Computed values

Compound, Space group, Case, Method, Remark, Surface energy [J/m2]
TiV3, P4/nmm, "(001) surface, 12.5 Å film", PET-MAD-S 1.6 (machine-learned potential), -, 1.71
Cu3Au-type Pt₃In(311), -, 3.6 Å thick film, DFT-PBEsol, -, 1.74
cubic SrCaSi(110), F-43m, 5.2 Å thick film, MACE-MPA-0 (machine-learned potential), -, 0.56
orthorhombic TaPt₂Ni(100), Pmmn, 11.0 Å thick film, PET-OMat-S (machine-learned potential), -, 2.03
tetragonal Zr₃Mn₂Zn(110), P4/mmm, 9.0 Å thick film, DFT-r2SCAN, doubtful: it includes the strain energy of another functional's geometry, 1.48
BaMg2Ag2Ga2, R-3m, "(10-11) surface, 11.6 Å film", PET-OMat-S (machine-learned potential), -, 0.80
orthorhombic ordered In₀.₂Ga₀.₂Al₀.₆P(100), Imm2, 3.9 Å thick film, r2SCAN+SOC, doubtful: it includes the strain energy of another functional's geometry, 0.75
Hf2PdSi2, C2/m, "(100) surface, 13.4 Å film", DFT-PBEsol, -, 2.28